SiHI2* → SiI2* + H* on the Si-terminated tetragonal MoSi2(112) surface was studied in rev-vdW-DF2, where its d(Si–H) at the transition state for the bond being cleaved equals 1.61 Å, its ν_imag of the transition state (magnitude, slab frozen) equals 26 1/cm, its net charge on the adsorbate at the saddle point (Bader partitioning) equals -0.30 e and its ZPE(TS) − ZPE(reactant state) equals -0.05 eV.